Simulation summary

| Formula | System | Method | Remark | Result |
|---|---|---|---|---|
| the reaction Si2H6* → 2 SiH3* on Mo(110) precovered with 2.9 (CH3)3CN per nm² | 1.75 nm² cell | rev-vdW-DF2 | this method missed its lab check on clean surfaces' barriers; the path may rise further; any barrier to entering the layer is left out; only an estimate, as no saddle converged | energy of the activated complex relative to the reactant in the gas phase -0.04 eV |
| elementary step N<sub>2</sub>H<sub>4</sub>* → 2 NH<sub>2</sub>* over Rh(111) in the presence of 1.3 coadsorbed acac ligands per nm² | 1.57 nm² cell, acac: acetylacetonate | optB88-vdW//rev-vdW-DF2 | the same calculation in rev-vdW-DF2 missed its lab check on clean surfaces' barriers; any barrier to entering the layer is left out | energy of the activated complex relative to the reactant in the gas phase -1.34 eV |
| reaction Ru(EtCp)(dmpd)* → Ru(CH3C(CH)CHC(CH2)CH3)(EtCp)* + H* on Ru(0001) precovered with 3.8 NH per nm² | 1.59 nm² cell, dmpd: 2,4-dimethylpentadienyl | RPBE//rev-vdW-DF2 | any barrier to entering the layer is left out | energy of the activated complex relative to the reactant in the gas phase 2.66 eV |
| elementary step SiH$_3$F* → SiH$_2$F* + H* at the Si/Ti-terminated (0001) surface of Ti$_5$Si$_3$ | - | RPBE//rev-vdW-DF2 | the saddle has no imaginary mode on a rigid slab; its magnetic state may differ from rev-vdW-DF2's; the program warned about an electronic state; the barrier may be too low, as DFT didn't follow the whole path; it probably has a faster way to split; the saddle is mainly another motion than the bond's breaking | energy of the activated complex relative to the reactant in the gas phase -1.19 eV |
| dissociation of adsorbed SiHF$_3$ into adsorbed SiF$_3$ and H on Ni/Si-terminated NiSi(010) (b < a < c setting) | - | RPBE//rev-vdW-DF2 | - | energy of the activated complex relative to the reactant in the gas phase 0.19 eV |
| reaction HCl* → Cl* + H* on Si-terminated C54-TiSi2(111) precovered with 7.3 Cl per nm² | surface cell area 1.36 nm² | r²SCAN+rVV10//rev-vdW-DF2 | the same calculation in rev-vdW-DF2 missed its lab check on clean surfaces' barriers; the layer has a lower arrangement that the search missed; the surface itself rearranges; counts from the reactant's rearranged layer; the top may be too high, as its layer is in a higher form than the reactant's; may include a further rebuilding of the surface | energy of the activated complex relative to the reactant in the gas phase -0.09 eV; coverage-induced shift of the transition-state energy from its clean-surface value, both relative to the gas phase 0.06 eV |
| elementary step AlF$_2$I* → AlFI* + F* at the Al/Rh-terminated (110) surface of RhAl | - | RPBE//rev-vdW-DF2 | - | energy of the activated complex relative to the reactant in the gas phase -0.69 eV |
| elementary step AlFI$_2$* → AlFI* + I* at the Al/Co-terminated (110) surface of CoAl | - | r²SCAN+rVV10//rev-vdW-DF2 | the same calculation in rev-vdW-DF2 missed its lab check; the slab's lower magnetic state isn't used | energy of the activated complex relative to the reactant in the gas phase -3.65 eV |
| dissociation of adsorbed MoOCl$_4$ into adsorbed MoOCl$_3$ and Cl on O-covered, Si-terminated tetragonal MoSi$_2$(112) (12.1 O nm⁻²) | surface cell area 1.24 nm² | rev-vdW-DF2 | this method missed its lab check on clean surfaces' barriers; the layer has a lower arrangement that the search missed; the surface itself rearranges; may include a further rebuilding of the surface; any barrier to entering the layer is left out; the top lies below the separated reactants or products | energy of the activated complex relative to the reactant in the gas phase -1.63 eV |
| elementary step CH$_3$N(CH$_3$)CHCH$_2$* → CH$_3$N(CH$_3$)CCH$_2$* + H* at the Al/Ni-terminated (110) surface of NiAl | - | RPBE//rev-vdW-DF2 | - | energy of the activated complex relative to the reactant in the gas phase 1.41 eV |
| scission of SiF2I2* into SiFI2* and F* on the (011) face of IrSi terminated by Si (axes b < a < c) | - | RPBE//rev-vdW-DF2 | only an estimate, as no saddle converged | energy of the activated complex relative to the reactant in the gas phase 0.96 eV |
| reaction Cu(acac)2* → Cu(acac)* + acac* on Al-terminated θ-CuAl2(001) precovered with 2.7 CH3CH(CH2)CH3 per nm² | 1.83 nm² cell, acac: acetylacetonate | RPBE//rev-vdW-DF2 | the surface itself rearranges; the layer rearranges into a higher form than its reference, and a lower one may exist; the search may have missed a lower arrangement of the layer | energy of the activated complex relative to the reactant in the gas phase -0.14 eV |